Simulation summary

MnSi₂ (Fm3̄m, no. 225) by DFT (LDA) (remark: doubtful) -> heat of formation -0.12 eV/atom
Li₄Sc₃ (I4/mmm, no. 139) by MS-PBEl (remark: doubtful: it includes the strain energy of another functional's geometry) -> heat of formation 0.13 eV/atom
MnTa2Se4 (C2/m) by PET-OMat-S (machine-learned potential) -> heat of formation -0.68 eV/atom
C₂NOZr₄ (Imma, no. 74) by BEEF-vdW (remark: doubtful: it includes the strain energy of another functional's geometry) -> heat of formation -1.60 eV/atom
Hg₂MgTe₄Zn (R3m, no. 160) by WC -> heat of formation -0.33 eV/atom
Hg₃S₅Zn₂ (R3m, no. 160) by MACE-MPA-0+D3(BJ) (machine-learned potential) -> heat of formation -0.44 eV/atom
GdPdSn (P-62m) by MACE-MPA-0 (machine-learned potential) -> heat of formation -0.94 eV/atom
Al₃Ga₅Sb₈ (R3m, no. 160) by hybrid DFT (HSE06) (remark: doubtful: it includes the strain energy of another functional's geometry) -> heat of formation -0.26 eV/atom
Ga₂Li₂O₃Te (C2, no. 5) by hybrid DFT (HSE06) -> heat of formation -1.67 eV/atom
V3FeAl2C2 (P3m1) by PET-OMat-S (machine-learned potential) -> heat of formation -0.43 eV/atom
Mg2TiHg (P4/mmm) by SG4 -> heat of formation -0.08 eV/atom
AuF₆I (Immm, no. 71) by hybrid DFT (HSE06) (remark: doubtful: it includes the strain energy of another functional's geometry) -> heat of formation -1.17 eV/atom
CN₄NbTi₄ (R3m, no. 160) by DFT-PBEsol -> heat of formation -1.62 eV/atom
MnNi₈PdPt₂ (Amm2, no. 38) by MACE-MPA-0 (machine-learned potential) -> heat of formation -0.09 eV/atom
Sr5TaSb3O15 (P3m1) by DFT (r2SCAN) -> heat of formation -2.61 eV/atom
1T-CCl₂Gd₂ (P3̄m1, no. 164) by r2SCAN+D3(BJ) -> heat of formation -1.77 eV/atom
Lu₅SSe₄ (I4/mmm, no. 139) by PET-OMAD-S (machine-learned potential) -> heat of formation -1.59 eV/atom
MnS₄TiV (Cm, no. 8) by N12 (remark: doubtful: it includes the strain energy of another functional's geometry) -> heat of formation -0.97 eV/atom
La2InTe (R-3m) by SCAN+rVV10 -> heat of formation -1.15 eV/atom
Ti2Nb2CrN5 (R-3m), R-3m order with 43% unlike pairs by MACE-MPA-0 (machine-learned potential) -> heat of formation -1.19 eV/atom
CdHg₂SSe₂ (Imm2, no. 44) by MACE-MPA-0 (machine-learned potential) -> heat of formation -0.34 eV/atom
Ba₄Br₁₀Sn (I4/m, no. 87) by PET-OMat-S (machine-learned potential) -> heat of formation -2.07 eV/atom
Ag₄Pt₃Sr₂ (Fmmm, no. 69) by DFT (r2SCAN) (remark: doubtful: it includes the strain energy of another functional's geometry) -> heat of formation -0.46 eV/atom
Nb2MoSe4Te2 (P3m1) by TM (remark: doubtful: it includes the strain energy of another functional's geometry) -> heat of formation -0.72 eV/atom